1. hafnium oxide (111) [Fm3̄m] on hafnium germanate (112) [I4₁/a]: r2SCAN+rVV10 work of interfacial separation 2.87 J/m2, closest atomic contact across the interface 1.81 Å, interface dipole potential -0.43 eV
2. zirconium(0001) [P6₃/mmc] on lithium oxide (111) [Fm3̄m]: r2SCAN+rVV10 (remark: this method failed a lab check: work of separation) work of interfacial separation 0.90 J/m2